DFT results

diffusion of the interstitial O along the coincidence interface of Al3Sc(111) with Ti-terminated TiN(111), 1:4 heterointerface supercell, azimuthal angle 0°, misfit strain of -3.4% and -3.4% accommodated in TiN / GGA-PBEsol (remark: the same calculation in r2SCAN missed its lab check; an idealized interface) / segregation energy from the same defect in bulk Al3Sc (negative if bound): -0.60 eV
diffusion of the Sc vacancy along the metastable form of the coincidence interface of Al3Sc(111) with N-terminated wurtzite AlN(000-1), 4:13 heterointerface supercell, azimuthal angle 13.9°, misfit strain of 3.2% and 3.2% accommodated in AlN / GGA-PBEsol (remark: the same calculation in r2SCAN missed its lab check; an idealized interface; the clean interface may be only metastable) / segregation energy from the same defect in bulk Al3Sc (negative if bound): -1.27 eV